First-principles data

Compound & Symmetry & Case & Theory & Remark & Substitution energy E_sub [eV] \\
\hline
In3GaAlSb5 & R3m & hafnium substituting for indium (Hf_In) (site 2 of 3), substitution level 1/12 & LDA & doubtful: it includes the strain energy of another functional's geometry & 1.20 \\
Pb2CSe2 & I-4m2 & nitrogen substituting for carbon (N_C), substitution level 1/5 & revPBE+D3(BJ) & doubtful: it includes the strain energy of another functional's geometry & -1.12 \\
Cd3Hg3Se2Te4 & P3m1 & gallium substituting for cadmium (Ga_Cd) (next to 3 Se and 1 Te), substitution level 1/9 & GGA-PBEsol & - & 0.80 \\
Mo2SeTe3 & P3m1 & bromine substituting for tellurium (Br_Te) (site 1 of 3), substitution level 1/12 & PET-OMat-S (machine-learned potential) & doubtful: it includes the strain energy of another functional's geometry & 0.30 \\